Q: What does DFT-r2SCAN give for ScPdAuZn in F4̄3m?
A: The incompressibility is 129 GPa.

Q: What does DFT-r2SCAN give for PtAu2Zn in P4/mmm?
A: The optical reflectivity R at 450 nm is 59 %, the optical reflectivity R at 550 nm is 63 %, the optical reflectivity R at 633 nm is 59 % and the optical reflectivity R at 650 nm is 59 %.

Q: What does r2SCAN shifted to the HSE06 gap give for Li₂BiPaO₆ in R3̄?
A: The no(589 nm) is 2.14 and the refractive index along the c axis at 589 nm is 2.20.

Task: estimate the DFT-r2SCAN result for Li2TiTaIr2Ga2 in P-4m2.
Answer: mean net atomic charge of Li from Bader analysis 0.83 e, mean net atomic charge of Ti from Bader analysis 1.37 e, mean net atomic charge of Ta from Bader analysis 1.24 e, mean net atomic charge of Ir from Bader analysis -2.18 e and mean net atomic charge of Ga from Bader analysis 0.04 e

Task: estimate the DFT-r2SCAN result for Ti₄Nb₂C₃P₃ in C2/c.
Answer: ρλ figure of merit along the worst transport axis 37.7 ×10⁻¹⁶ Ω m²

Task: estimate the DFT-r2SCAN result for Fe5Co6Rh in Cmmm.
Answer: ρλ figure of merit along the worst transport axis 17.7 ×10⁻¹⁶ Ω m² and degree of spin polarization of the current 71 %

Q: What does DFT-r2SCAN give for K₅Y₂Si₄O₁₃F in P2₁/m?
A: The convex hull distance ΔE_hull is 0.0 meV per atom, the E_coh is 5.80 eV/atom and the crystal density is 3.19 g cm⁻³.

Task: estimate the r2SCAN+rVV10 result for C₄H₁₀DyN₃O₁₂ in P1̄.
Answer: elastic constant C24 -0.2 GPa, elastic constant C25 -6.3 GPa, elastic constant C26 0.8 GPa, elastic constant C34 -6.4 GPa, elastic constant C35 -4.8 GPa and elastic constant C36 3.0 GPa

Q: What does DFT-r2SCAN give for Tutton salt Tl₂Mg(SO₄)₂·6H₂O?
A: The S 3p orbital occupancy per atom is 1.2, the centre of gravity of the occupied S 3p states with respect to the top of the valence band is -5.85 eV, the O 2p orbital occupancy per atom is 5.0 and the centre of gravity of the occupied O 2p states with respect to the top of the valence band is -3.18 eV.

Q: What does DFT-r2SCAN give for La₂Pt₄CuGe₃ in P4̄m2?
A: The formation energy per atom is -0.96 eV/atom.

Task: estimate the r2SCAN+rVV10 result for SnIrS3 in P21/m.
Answer: mean atomic volume 20.1 Å³/atom

Task: estimate the r2SCAN+U result for Li₄MnAlO₆ in C2.
Answer: density of states at the Fermi level 0.39 per eV per atom

Q: What does DFT-r2SCAN give for HfZrIrPd in F4̄3m?
A: The interband contribution to ε2 at 0.5 eV is 67, the interband contribution to ε2 at 0.75 eV is 54, the interband contribution to ε2 at 1 eV is 46, the interband contribution to ε2 at 1.25 eV is 23, the interband contribution to ε2 at 1.5 eV is 16 and the interband contribution to ε2 at 2 eV is 8.8.

Q: What does DFT-r2SCAN give for TiRhAu₂ in P4/nmm?
A: The unscreened plasma energy of the conduction electrons is 4.16 eV, the lowest of the three principal unscreened plasma energies is 4.04 eV, the energy of the lowest-lying plasmon is 10.71 eV, the total solar absorptance of an opaque surface is 42 %, the luminous transmittance of a 10 nm thick film is 15 % and the spectral extent of optical hyperbolicity is 0.00 eV.

Q: What does DFT-r2SCAN give for BaAuGa₂Sn in Imm2?
A: The Ba 5p orbital occupancy per atom is 5.9, the Ba 5p-band center vs. EF (occupied states) is -13.63 eV, the Au 5d orbital occupancy per atom is 9.6, the Au 5d-band center vs. EF (occupied states) is -5.00 eV, the Ga 4s orbital occupancy per atom is 1.4 and the Ga 4s-band center vs. EF (occupied states) is -5.86 eV.

Task: estimate the DFT-HSE06 result for Ba₃ScMo₂O₉ in Cm.
Answer: calculated bandgap energy 1.38 eV